TASK predicts that orthorhombic GeMgPb2S4 (Pmm2) (remark: doubtful) has a hole mass (harmonic mean over directions) of 0.140 m_e.
r2SCAN+D3(BJ) gives orthorhombic C2N2S3 (Pnma) (at 8 GPa) a hole mass (harmonic mean over directions) of 1.660 m_e.
r2SCAN gives monoclinic AgCNS a hole mass (harmonic mean over directions) of 1.358 m_e.
GLLB-SC predicts that AlGaTe2 (Cm) (+3% biaxial strain in the (001) plane) has a hole mass (harmonic mean over directions) of 0.346 m_e.
GLLB-SC gives rhombohedral ordered WTe0.25S1.75 (R3m) a hole mass (harmonic mean over directions) of 0.862 m_e.
r2SCAN+D3(BJ) gives orthorhombic C2H6Cl5SeTa (Cmc21) a hole mass (harmonic mean over directions) of 4.211 m_e.
PBEsol predicts that monoclinic Ba2BiO2Te3Y (Cm) (on the lattice of Ba2ScBiO2Te3) (remark: doubtful) has a hole mass (harmonic mean over directions) of 0.590 m_e.
PBEsol predicts that CuAl2PSe2 (I-4m2) has a hole mass (harmonic mean over directions) of 0.411 m_e.
HSE06 gives monoclinic MoO8WZr (Cm) (+0.75% uniaxial strain along [010]) (remark: doubtful) a hole mass (harmonic mean over directions) of 1.862 m_e.
r2SCAN predicts that MgHgZn2S4 (I-42m) has a hole mass (harmonic mean over directions) of 0.464 m_e.
vdW-DF predicts that rhombohedral Bi2S2Se (R3m) has a hole mass (harmonic mean over directions) of 0.740 m_e.
TASK predicts that orthorhombic Al4B3P7 (Imm2) (on the lattice of Al4B3As7) has a hole mass (harmonic mean over directions) of 0.304 m_e.
LDA predicts that tetragonal Bi2OS2 (P4/nmm) (-2.25% biaxial strain in the (001) plane) has a hole mass (harmonic mean over directions) of 0.169 m_e.
optB88-vdW gives C10H6Cl2N2S2 (P-1) (at 1 GPa) (remark: doubtful) a hole mass (harmonic mean over directions) of 6.040 m_e.
r2SCAN gives rhombohedral Br2IK (R-3m) a hole mass (harmonic mean over directions) of 1.959 m_e.
BEEF-vdW predicts that rhombohedral Ba2Br2S (R-3m) has a hole mass (harmonic mean over directions) of 1.795 m_e, a shear modulus (Hill average) of 7.21 GPa, a Young's modulus (Hill average) of 18.63 GPa, an elastic constant C11 of 36.94 GPa and an elastic constant C12 of 12.19 GPa.
rSCAN gives alpha-cristobalite O2Si (+3% shear strain between [001] and [110]) a hole mass (harmonic mean over directions) of 1.877 m_e, an energy relative to the unstrained cell of 3.074 meV/atom and a shear stress of 2.285 GPa.
r2SCAN+D4 gives monoclinic C15H7Cl2N4O2 (P21/c) (at 1 GPa) a hole mass (harmonic mean over directions) of 0.964 m_e.
r2SCAN+D3(BJ) predicts that monoclinic C3Cl3N3 (C2/c) (at 8 GPa) has a hole mass (harmonic mean over directions) of 1.224 m_e.
HISS predicts that C14H12F12I2N2 (P-1) (at 4 GPa) (remark: doubtful) has a hole mass (harmonic mean over directions) of 3.420 m_e.
WC predicts that CsCl-type SrSe (Pm-3m) has a hole mass (harmonic mean over directions) of 0.330 m_e.
MS2 gives trigonal BrO6SrTl (P312) (remark: doubtful) a hole mass (harmonic mean over directions) of 8.274 m_e.
r2SCAN gives hexagonal CaO (P63/mmc) a hole mass (harmonic mean over directions) of 0.858 m_e and a median energy of the optical transitions of 9.111 eV.
WC gives MgCu2SiSSe3 (Cm) (+1.6% biaxial strain in the (001) plane) a hole mass (harmonic mean over directions) of 0.441 m_e.